r2SCAN+rVV10 run on orthorhombic YGe3(001)/cubic scandium antimonide (100) finished: separation work = 1.11 J/m2, closest atomic contact across the interface = 2.77 angstrom, ΔΦ (YGe3 relative to ScSb) = -0.224 eV
r2SCAN+rVV10 run on marcasite-type nickel diantimonide (010)/rhombohedral MgAl2Se4(0001) (remark: this method failed a lab check: work of separation) finished: separation work = 0.227 J/m2
r2SCAN+rVV10 run on P63/mmc Lu(10-10) on Fm-3m ScB12(100), fit 3 finished: separation work = 4.48 J/m2, closest atomic contact across the interface = 2.28 angstrom, ΔΦ (Lu relative to ScB12) = -1.47 eV
r2SCAN+rVV10 run on orthorhombic magnesium orthosilicate (101)/hexagonal molybdenum ditelluride (0001), fit 2 finished: separation work = 0.472 J/m2, closest atomic contact across the interface = 2.97 angstrom, interface dipole (ID) = -0.193 eV
r2SCAN+rVV10 run on rhombohedral alumina(01-12)/cubic potassium hexachlorostannate (100) finished: separation work = 0.451 J/m2, closest atomic contact across the interface = 2.58 angstrom, interface dipole (ID) = 3.01 eV
r2SCAN+rVV10 run on cubic iron(II,III) oxide (100)/chalcopyrite magnesium germanium arsenide (001) (remark: this method failed a lab check: work of separation) finished: separation work = 1.34 J/m2
r2SCAN+rVV10 run on cubic rubidium selenide (111)/cubic silicon(110), fit 3 finished: separation work = 0.276 J/m2, closest atomic contact across the interface = 3.46 angstrom, interface dipole (ID) = -2.17 eV
r2SCAN+rVV10 run on body-centered cubic niobium(110)/rhombohedral boron subarsenide (01-12) (remark: this method failed a lab check: work of separation) finished: separation work = 3.98 J/m2
r2SCAN+rVV10 run on hexagonal niobium nitride (10-10)/cubic SiGe(110) (remark: this method failed a lab check: work of separation) finished: separation work = 1.26 J/m2
r2SCAN+rVV10 run on orthorhombic magnesium silicon nitride (100)/rhombohedral RbErS2(10-11) finished: separation work = 0.798 J/m2, closest atomic contact across the interface = 2.26 angstrom, interface dipole (ID) = 1.64 eV
r2SCAN+rVV10 run on double-layer HgPSe3 (remark: this method failed a lab check: work of separation) finished: interfacial work of separation = 0.277 J/m2
r2SCAN+rVV10 run on hexagonal tungsten diboride (0001)/fcc copper(111) finished: separation work = 4.16 J/m2, closest atomic contact across the interface = 2.52 angstrom, ΔΦ (WB2 relative to Cu) = 0.0268 eV
r2SCAN+rVV10 run on P-4m2 AlInP2(112) [zincblende (110)] on P-43m Cu3NbSe4(110) finished: separation work = 0.915 J/m2, closest atomic contact across the interface = 2.19 angstrom, interface dipole (ID) = 0.454 eV
r2SCAN+rVV10 run on rhombohedral Zr3O(0001)/tetragonal cadmium diarsenide (110) (remark: this method failed a lab check: work of separation) finished: separation work = 2.94 J/m2
r2SCAN+rVV10 run on orthorhombic zinc orthostannate (100) [spinel (110)]/inverse perovskite potassium auride oxide (110) finished: separation work = 1.54 J/m2, closest atomic contact across the interface = 1.82 angstrom, interface dipole (ID) = 3.07 eV
r2SCAN+rVV10 run on tetragonal dizirconium silicide (211)/hexagonal ruthenium(10-10) finished: separation work = 5.20 J/m2, closest atomic contact across the interface = 2.36 angstrom, ΔΦ (Zr2Si relative to Ru) = -0.781 eV